Computed values

Ru (P6_3/mmc), ordered alloy formed by replacing 1 out of every 16 Ru atoms with Pd, P-6m2 Ru15Pd cell, zero net charge, [0001] tensile loading, transverse and shear stresses relaxed | r2SCAN meta-GGA (remark: run without spin, though a magnetic state lies lower at the highest stress) | true tensile stress (at 12.5% tensile strain) 35.7 GPa | true tensile stress (at 15% tensile strain) 35.3 GPa | true tensile stress (at 17.5% tensile strain) 34.6 GPa